Simulation summary

LiO2 (Fm-3m); v2-sregTM; density of states within about 0.2 eV of the Fermi level 0.717 states/eV per atom; mean Fermi velocity 5.933 10⁵ m/s
IrRu5 (Cmmm), (001) plane strained biaxially by -1%; PBEsol; density of states within about 0.2 eV of the Fermi level 0.959 states/eV per atom; energy relative to the unstrained cell 5.650 meV/atom; mean in-plane stress, positive in tension -6.333 GPa
Ca2BiI (R-3m), lattice fixed to that of Sr2BiI; LDA; computed smallest direct gap 1.080 eV
InAlS2 (I-42d); r²SCAN; hole mass (harmonic mean over directions) 0.575 m_e
Sr2PtGe (R3m); PBEsol; density of states within about 0.2 eV of the Fermi level 0.687 states/eV per atom; shear modulus (Hill average) 10.51 GPa; Young's modulus (Hill average) 27.70 GPa; elastic constant C11 76.26 GPa; elastic constant C12 31.42 GPa; elastic constant C13 8.03 GPa
NaEuAg2Cu2Ge4 (C222); r²SCAN; bulk modulus 74 GPa
BaSrGa2 (P-1), P-1 configuration, 67% heteroatomic pairs; PET-MAD-S 1.6 (machine-learned potential) (remark: doubtful: the cells may differ in a second way, such as a distortion that only some of them made, so their differences needn't come from the stated change); volume 36 Å³ per atom
ScSeF (P63mc); PBEsol; formation energy -2.6 eV per atom
Ba3O (Cmme); PBEsol; formation energy -1.3 eV per atom
ErSH (P-6m2); PBEsol; formation energy -1.5 eV per atom
Ti5VAg8 (Cmmm), +1.2% biaxial strain in the (001) plane; SevenNet-0 (machine-learned potential) (remark: not the ground state); volume 18 Å³ per atom
C12H28NiP2Se4 (P21/c); r²SCAN-L; computed band gap 1.1 eV
Mn2Pd4InSb (R-3m); MACE-MPA-0 (machine-learned potential); volume 17 Å³ per atom
LiMn3C (Pm-3m); PBEsol; density 5.584 g/cm³; mean distance to the nearest neighbour 2.055 Å; lattice constant a 3.795 Å; mean distance from the Mn site to its 2 nearest neighbours 1.897 Å
SnGe2SeTe2 (P-3m1); LDA; density of states within about 0.2 eV of the Fermi level 0.021 states/eV per atom
ZrCdMg2 (P4/mmm); HSE12+SOC; computed band gap 0.0 eV
Y4Ir7Pb6 (Im-3m), -0.5% uniaxial deformation along [001]; HSE06; volume 20 Å³ per atom
Rb2PdH6 (Fm-3m), (001) plane strained biaxially by +1%; PBEsol; volume 17 Å³ per atom
C16H48Ge4Al2P2 (P-1); r²SCAN+D3(BJ); electron effective mass 3.77 electron masses
NaHg (Pm-3m); PET-OMAD-S (machine-learned potential); energy relative to the Cmcm structure 20.06 meV/atom
CoPt2 (Immm), two-up, two-down spin sequence; PBEsol; mean distance to the nearest neighbour 2.641 Å
Ti4CN (Cmmm); TM; volume 13 Å³ per atom
HfO2 (Pmn21); r²SCAN; computed smallest direct gap 4.655 eV; vs measured: HfO2 (phase not stated): smallest direct gap = 5.9 eV
GeAs4STe6 (P-3m1), (0001) plane strained biaxially by +0.5%; rev-vdW-DF2; energy relative to the unstrained cell 0.356 meV/atom; mean in-plane stress, positive in tension 0.442 GPa
HfZrO4 (I41/a); PBEsol; volume 11 Å³ per atom
BaLaNiBiO6 (Cm); GAM; computed band gap 0.0 eV
cotunnite-type CdF2, (010) plane strained biaxially by +1%; BEEF-vdW; electron effective mass 0.36 electron masses; vs measured: unstrained CdF2 (Fm-3m): electron mass = 0.4 m_e
InCoGaF6 (C2); HISS; magnetic moment 0.3 μB per atom
Pd4Cu5 (I4/mmm); SG4; formation energy -0.1 eV per atom
TiGaPt10P2 (I4/mmm); PBEsol; density of states within about 0.4 eV of the Fermi level 0.438 states/eV per atom
Ni2S2ClI (Pmm2); vdW-DF-C09; density of states within about 0.2 eV of the Fermi level 0.724 states/eV per atom
InAlPSb (Pmc21); PET-OMAD-S (machine-learned potential); shear modulus (Hill average) 26.10 GPa; Young's modulus (Hill average) 68.06 GPa; Poisson's ratio (Hill average) 0.304; Vickers hardness (empirical estimate) 3.942 GPa; longitudinal speed of sound in a polycrystal 4.503 km/s; transverse speed of sound in a polycrystal 2.391 km/s